compound	theory	remark	result
SbI3/WS2 van der Waals heterostructure	r²SCAN+rVV10 with HSE06 band edges	-	CBM of SbI3 relative to WS2 -0.232 eV
Ca(OH)2/In2Se3-tet van der Waals heterostructure	r²SCAN+rVV10 with HSE06 band edges	-	CBM of Ca(OH)2 relative to In2Se3-tet 3.01 eV
MoSi2N4 on BiI3	r²SCAN+rVV10 with HSE06 band edges	-	CBM of MoSi2N4 relative to BiI3 1.07 eV
Bi2Se3/MoS2 van der Waals heterostructure	r²SCAN+rVV10 with HSE06 band edges	-	CBM of Bi2Se3 relative to MoS2 -1.23 eV
SrFI/WSe2 van der Waals heterostructure	r²SCAN+rVV10 with HSE06 band edges	-	CBM of SrFI relative to WSe2 1.73 eV
BiOBr/ZrSe2 van der Waals heterostructure	r²SCAN+rVV10 with HSE06 band edges	-	CBM of BiOBr relative to ZrSe2 0.0874 eV
TiNBr/WSSe van der Waals heterostructure	r²SCAN+rVV10 with HSE06 band edges	unreliable, as it has next to no gap	CBM of TiNBr relative to WSSe -1.68 eV
PtTeS/MoS2 van der Waals heterostructure	r²SCAN+rVV10 with HSE06 band edges	-	CBM of PtTeS relative to MoS2 -1.07 eV
HgI2/ZrSe3 van der Waals heterostructure	r²SCAN+rVV10 with HSE06 band edges	-	CBM of HgI2 relative to ZrSe3 0.634 eV
WTeS/TiNBr van der Waals heterostructure	r²SCAN+rVV10 with HSE06 band edges	-	CBM of WTeS relative to TiNBr 0.966 eV
LaOI/HgI2 van der Waals heterostructure	r²SCAN+rVV10 with HSE06 band edges	-	CBM of LaOI relative to HgI2 1.43 eV
SnO/MoSTe van der Waals heterostructure	r²SCAN+rVV10 with HSE06 band edges	-	CBM of SnO relative to MoSTe 1.11 eV
ZrSe2/PtTe2 van der Waals heterostructure	r²SCAN+rVV10 with HSE06 band edges	unreliable, as it has next to no gap	CBM of ZrSe2 relative to PtTe2 -0.739 eV
AlOCl/SiH van der Waals heterostructure	r²SCAN+rVV10 with HSE06 band edges	-	CBM of AlOCl relative to SiH 1.27 eV
GeI2/CdI2 van der Waals heterostructure	r²SCAN+rVV10 with HSE06 band edges	-	CBM of GeI2 relative to CdI2 -0.0405 eV
ZrS2 on HfS2	r²SCAN+rVV10 with HSE06 band edges	-	CBM of ZrS2 relative to HfS2 -0.134 eV
GaS on GaGeTe	r²SCAN+rVV10 with HSE06 band edges	-	CBM of GaS relative to GaGeTe 0.194 eV
MoTe2 on MoTeSe	r²SCAN+rVV10 with HSE06 band edges	-	CBM of MoTe2 relative to MoTeSe 0.391 eV
PtSTe on InSe	r²SCAN+rVV10 with HSE06 band edges	-	CBM of PtSTe relative to InSe 0.287 eV
ScOBr/In2Se3-tet van der Waals heterostructure	r²SCAN+rVV10 with HSE06 band edges	-	CBM of ScOBr relative to In2Se3-tet 0.695 eV
MoSTe/Mo0.5W0.5S2 van der Waals heterostructure	r²SCAN+rVV10 with HSE06 band edges	-	CBM of MoSTe relative to Mo0.5W0.5S2 0.693 eV
WTeSe/Mo0.25W0.75S2 van der Waals heterostructure	r²SCAN+rVV10 with HSE06 band edges	-	CBM of WTeSe relative to Mo0.25W0.75S2 0.0113 eV
GeBi2Te4/GaS van der Waals heterostructure	r²SCAN+rVV10 with HSE06 band edges	-	CBM of GeBi2Te4 relative to GaS -1.19 eV
MgCl2/ZrNBr van der Waals heterostructure	r²SCAN+rVV10 with HSE06 band edges	-	CBM of MgCl2 relative to ZrNBr 2.66 eV